First-principles data

tetragonal (P42/nmc) HfO2 with Al on 9.38% of the cation sites and V on 9.38% of the cation sites, stress-free, one quasi-random Hf26Al3V3O64 cell by r2SCAN+rVV10 (remark: not checked against measurements; the tetragonal cell is distorted, and is tetragonal only on average) → mean optical permittivity 4.83
Y,V-codoped polar orthorhombic ZrO2 (Pca2₁) with 6.25% Y and 6.25% V on the cation sites, stress-free, one quasi-random Zr28Y2V2O64 cell by DFT-PBEsol (remark: not checked against measurements) → mean optical permittivity 5.65
P21/c Hf0.5Zr0.5O2 with 3.12% of the cations replaced by Ca and 6.25% by Ta, stress-free, one quasi-random Zr15Hf14Ta2CaO64 cell by r2SCAN+rVV10 (remark: not checked against measurements) → mean optical permittivity 4.77
vacancy-compensated Pr-doped Pca2₁ ZrO2, Pr on 12.5% of cation sites and vacancies on 3.12% of O sites, stress-free, one quasi-random Zr28Pr4O62 cell by r2SCAN+rVV10 (remark: not checked against measurements; the polar phase is strongly distorted) → mean optical permittivity 4.93
polar orthorhombic (Pca21) HfO2 with Ca on 3.12% of the cation sites and W on 3.12% of the cation sites, stress-free, one quasi-random Hf30CaWO64 cell by hybrid DFT (HSE06) (remark: not checked against measurements) → mean optical permittivity 4.44
Al-doped tetragonal (P42/nmc) ZrO2 with Al on 12.5% of cation sites and compensating vacancies on 3.12% of O sites, clamped to the polar phase's (001) plane at +2% biaxial strain, in its own lowest orientation, one quasi-random Zr28Al4O62 cell by DFT-PBEsol (remark: not checked against measurements; the tetragonal cell is distorted, and is tetragonal only on average) → mean optical permittivity 5.08
Ca,W-codoped polar orthorhombic Hf0.5Zr0.5O2 (Pca2₁) with 3.12% Ca and 3.12% W on the cation sites, stress-free, one quasi-random Hf15Zr15CaWO64 cell by hybrid DFT (HSE06) (remark: not checked against measurements) → mean optical permittivity 4.56
tetragonal polymorph of HfO2 (P42/nmc) with 6.25% of its cation sites taken by Y and 6.25% by V, stress-free, one quasi-random Hf28Y2V2O64 cell by DFT (r2SCAN) (remark: not checked against measurements; the tetragonal cell is distorted, and is tetragonal only on average) → mean optical permittivity 4.80
polar orthorhombic (Pca21) Hf0.5Zr0.5O2 with Se on 6.25% of the anion sites, stress-free, one quasi-random Hf16Zr16O60Se4 cell by DFT-PBEsol (remark: not checked against measurements) → mean optical permittivity 6.08